{"compound": "cubic Pb₂TiSnO₆", "space_group": "Fm-3m, #225", "method": "PBEsol", "lowest Γ-point phonon frequency excluding acoustic modes (imaginary reported as negative) [cm⁻¹]": -140.8}
{"compound": "cubic BaCd", "space_group": "Pm-3m, #221", "method": "RPBE", "cell volume per atom [Å³/atom]": 41.3}
{"compound": "monoclinic ScIn₄AlN₆", "space_group": "Cm, #8", "method": "PET-MAD-S 1.6 (machine-learned potential)", "lowest Γ-point phonon frequency excluding acoustic modes (imaginary reported as negative) [cm⁻¹]": 90.21}
{"compound": "SnPbSeTe", "system": "isolated sheet", "method": "WC", "calculated lowest direct band-gap energy E_dir [eV]": 0.448}
{"compound": "rhombohedral Zn₂Ga₃AlO₈", "space_group": "R-3m, #166", "system": "-0.75% biaxial strain parallel to (0001)", "method": "PBE", "calculated lowest direct band-gap energy E_dir [eV]": 3.074}
{"compound": "orthorhombic GeSi₃O₈", "space_group": "Cmmm, #65", "system": "+3% (001) biaxial strain, out-of-plane dimension fixed", "method": "rigid-ion Morse (force field)", "E(ε) − E(0) [meV atom⁻¹]": 25.07, "avg. in-plane stress (+ = tension) [GPa]": 13.88}
{"compound": "orthorhombic In₂Ga₄AlSb₇", "space_group": "Imm2, #44", "method": "PBEsol", "density [g/cm3]": 5.417, "mean nearest-neighbour (NN) spacing [Å]": 2.693, "a-axis lattice constant [Å]": 4.425, "unit-cell parameter b [Å]": 4.425, "c-axis lattice parameter [Å]": 43.46, "avg. NN distance at the Sb site (4 neighbors) [Å]": 2.704}
{"compound": "Ca2TaSnO6", "space_group": "P4/mmm", "system": "at 5 GPa", "method": "LDA", "cell volume per atom [Å³/atom]": 12.3}